GaAl4N5 [Imm2]
functional: PET-OMat-S+D3(BJ) (machine-learned potential)
volume: 11 Å³ per atom

KGaPo$_2$ [#140]
functional: MS-PBEl
hole mass (harmonic mean over directions): 0.509 m_e

K$_4$SnGeSe$_2$Te$_2$ [#6]
functional: HISS
hole mass (harmonic mean over directions): 0.418 m_e
energy of mixing from K2SnSeTe and K2GeSeTe in the P21/m structure: -0.905 meV/atom

HfPb [#63]
functional: DFT-HSE06
formation energy: 0.1 eV per atom